DFT results

Within r²SCAN-D4//ωB97X-V, gaseous Ni(NH2)2Cl2 (remark: spin-contaminated; a species has a lower, rearranged form) is found to have an energy of the triplet relative to the singlet of 17.5 kJ/mol and an energy of the quintet relative to the singlet of 67.2 kJ/mol.
gaseous Mo(N(CH3)2)3(SiHCl2) was studied in PW6B95-D3(BJ)//ωB97X-D3(BJ), where its energy of the triplet relative to the singlet equals 12.0 kJ/mol.